the reaction RhCp(CO)* → Rh(CO)* + (Cp)* on Rh(111) was studied in rev-vdW-DF2 (remark: DFT didn't follow the whole path), where its Rh-C distance in the transition state (breaking bond) equals 2.14 Å, its magnitude of the transition state's imaginary frequency (rigid slab) equals 71 cm-1, its net Bader charge on the adsorbate in the transition state equals -0.09 e and its zero-point correction to the forward barrier equals 0.00 eV.